DFT results

## Sb4AlNAs4 in I-4, +1% uniaxial strain along [110]
HSE06 hybrid DFT results
mean atomic volume: 24.6 Å³ per atom